When Hf2Ni3Pd3 (space group P3m1) is calculated with r²SCAN, the mass density is 12.38 g/cm^3, the energy relative to competing phases is 48 meV per atom, the cohesive energy is 5.52 eV/atom and the density of states at the Fermi energy is 0.15 per eV per atom.
We ran r²SCAN on PbMgMo3O12 (space group P21/c) and found that its mass density is 4.04 g/cm^3, its energy relative to competing phases is 54 meV per atom and its cohesive energy is 5.28 eV/atom.
We ran r²SCAN on Cu$_3$Sb (space group P6$_3$/mmc, #194) and found that its mass density is 8.90 g/cm^3, its energy relative to competing phases is 89 meV per atom, its cohesive energy is 3.47 eV/atom and its density of states at the Fermi energy is 0.24 per eV per atom.
When CaTbTl$_2$ (space group P4/mmm, #123) is calculated with BEEF-vdW, the mass density is 8.63 g/cm^3 and the density of states at the Fermi energy is 0.65 per eV per atom.
We ran GGA-PBEsol on BIn$_8$La$_{16}$Rh$_{15}$ (space group Imm2, #44) and found that its mass density is 8.66 g/cm^3, its energy relative to competing phases is 56 meV per atom and its density of states at the Fermi energy is 0.62 per eV per atom.
When Mn2(TeO3)3 (space group P212121) is calculated with r²SCAN, the mass density is 5.63 g/cm^3, the energy relative to competing phases is 34 meV per atom and the cohesive energy is 4.18 eV/atom.
We ran r²SCAN on AgBa$_4$O$_{12}$Ta$_3$ (space group Im$\bar{3}$m, #229) and found that its mass density is 7.93 g/cm^3, its energy relative to competing phases is 82 meV per atom and its cohesive energy is 6.44 eV/atom.
When AsMgTl (space group P2$_1$/m, #11) is calculated with r²SCAN, the mass density is 6.56 g/cm^3 and the cohesive energy is 2.65 eV/atom.
When KRhSr$_2$ThZn$_3$ (space group P3m1, #156) is calculated with r²SCAN, the mass density is 4.61 g/cm^3, the energy relative to competing phases is 66 meV per atom, the cohesive energy is 2.86 eV/atom and the density of states at the Fermi energy is 0.84 per eV per atom.
We ran r²SCAN on NdZnPO (space group P4/nmm) and found that its mass density is 6.07 g/cm^3 and its energy relative to competing phases is 24 meV per atom.
When Al$_8$H$_8$Mo$_3$N$_{16}$Nb (space group P6$_3$/mmc, #194) is calculated with GGA-PBEsol, the mass density is 4.03 g/cm^3, the energy relative to competing phases is 76 meV per atom and the density of states at the Fermi energy is 0.04 per eV per atom.
We ran r²SCAN on CaO$_4$Pd$_3$ (space group Pm$\bar{3}$n, #223) and found that its mass density is 7.35 g/cm^3, its energy relative to competing phases is -104 meV per atom and its cohesive energy is 4.57 eV/atom.